| formula | symmetry | method | magnetization M [μ_B/atom] |
|---|---|---|---|
| Mn2CAs2O2 | C2/m | DFT (LDA) | 0.00 |